DFT results

| formula | symmetry | system | functional | ionization potential [eV] |
|---|---|---|---|---|
| C24H24Cl6Cu2N4O8 | No. 2 | (010) face, terminated by 2 N (out of N2Cl), with half a layer of H, C2H (out of C3OH), H, C, C, H (out of HCl), C, C (out of CH), 2 H (out of CH2), CH, C (out of CH), CH (out of CH2) and CH beneath, from the bulk band edges | hybrid DFT (HSE06) | 6.97 |
| K2CuNbS4 | No. 70 | (010) face, terminated by 2 S, with K2CuNb beneath, from the bulk band edges | r²SCAN+rVV10 | 5.52 |
| niobium iron antimonide | No. 216 | (111) face, Sb-terminated, with Fe beneath, from the bulk band edges | hybrid DFT (HSE06) | 5.18 |
| ordered Hf0.5Zr0.5O2 | No. 109 | (103) face, terminated by 2 O, with HfZr (out of Hf3Zr), 2 O, 2 O and 2 O beneath, from the bulk band edges | DFT (r2SCAN) | 8.28 |
| CuCd2GaSe4 | I-42m | (001) surface, ending in half a plane of Cd over 2 Se, from the bulk band edges | hybrid DFT (HSE06) | 5.40 |
| RbCrO3Cl | P21/c | (001) surface, ending in O over RbCrCl, from the bulk band edges | hybrid DFT (HSE06) | 8.50 |
| Gd5Y3O12 | No. 24 | (011) face, GdO3-terminated, with GdY, GdO3 and O beneath, from the bulk band edges | hybrid DFT (HSE06) | 5.57 |
| ordered Mg0.25Zn0.75S | No. 215 | (110) face, Zn2S2-terminated, with MgZnS2 beneath, from the bulk band edges | hybrid DFT (HSE06) | 7.08 |
| TiGeO4 | No. 65 | (100) face, O-terminated, with TiGeO2 beneath, from the bulk band edges | DFT (r2SCAN) | 7.79 |
| CaBi2O4 | C2/c | (110) surface, ending in Bi over CaO3, from the bulk band edges | DFT (r2SCAN) | 4.94 |
| TTCP (tetracalcium phosphate) | - | (100) face, terminated by Ca (out of CaO), with Ca, O (out of CaO), 2 O and O beneath, from the bulk band edges | hybrid DFT (HSE06) | 5.66 |
| α-boron | No. 166 | (10-14) face, B-terminated, with B beneath, from the bulk band edges | DFT (r2SCAN) | 5.34 |